{"compound": "Zn2Al3GaSe4S4", "space_group": "P222", "method": "SevenNet-l3i5 (machine-learned potential)", "formation energy per atom [eV/atom]": -0.87}
{"compound": "In3Ga2Te5", "space_group": "C2/m, No. 12", "method": "PET-MAD-S 1.6 (machine-learned potential)", "formation energy per atom [eV/atom]": -0.33}
{"compound": "Mo2P3", "space_group": "C2/m, No. 12", "method": "DFT (LDA)", "remark": "doubtful: it includes the strain energy of another functional's geometry", "formation energy per atom [eV/atom]": -0.59}
{"compound": "Hf2Ti2NiPd", "space_group": "Pmn2_1, No. 31", "method": "DFT-PBEsol", "formation energy per atom [eV/atom]": -0.36}
{"compound": "Ca2MgV2O8", "space_group": "R-3m, No. 166", "method": "revTPSS", "remark": "doubtful: it includes the strain energy of another functional's geometry", "formation energy per atom [eV/atom]": -2.59}
{"compound": "lithium metazirconate", "space_group": "Cmmm, No. 65", "method": "DFT-PBEsol", "formation energy per atom [eV/atom]": -2.83, "observed": "Li2ZrO3 (C2/c): formation enthalpy -1757.3 kJ/mol (298 K)"}
{"compound": "Mg2InN", "space_group": "P6_3/mmc, No. 194", "method": "MS-B86bl", "remark": "doubtful: it includes the strain energy of another functional's geometry", "formation energy per atom [eV/atom]": -0.41}
{"compound": "copper(I) oxide", "space_group": "P4_32_12, No. 96", "method": "DFT-HSE06", "remark": "doubtful: it includes the strain energy of another functional's geometry", "formation energy per atom [eV/atom]": -0.35, "observed": "Cu2O (cubic, Pn-3m): formation enthalpy -166.7 kJ/mol, or -0.5759 eV/atom (298 K)"}
{"compound": "La3NiAl3Ge2", "space_group": "P-62m", "method": "DFT-PBEsol", "formation energy per atom [eV/atom]": -0.69}
{"compound": "Mn10B4GaGe", "space_group": "I422", "method": "DFT-r2SCAN", "formation energy per atom [eV/atom]": -0.25}
{"compound": "TiNb5Ta2C6", "space_group": "Amm2", "method": "DFT-PBEsol", "formation energy per atom [eV/atom]": -0.65}
{"compound": "Mg6SeS5", "space_group": "Pm, No. 6", "method": "DFT-r2SCAN", "formation energy per atom [eV/atom]": -1.62}
{"compound": "Rb2HOCl", "space_group": "P2_1/m, No. 11", "method": "DFT (LDA)", "remark": "doubtful: it includes the strain energy of another functional's geometry", "formation energy per atom [eV/atom]": -1.86}
{"compound": "Mn2Pd3Ag4Au2", "space_group": "C2/m", "method": "PET-OMat-S (machine-learned potential)", "formation energy per atom [eV/atom]": -0.12}
{"compound": "Sc5ZrAu4", "space_group": "P4/mmm, No. 123", "method": "DFT-PBEsol", "formation energy per atom [eV/atom]": -0.66}
{"compound": "SmRhO3", "space_group": "Pnma", "method": "MACE-MPA-0 (machine-learned potential)", "formation energy per atom [eV/atom]": -2.27}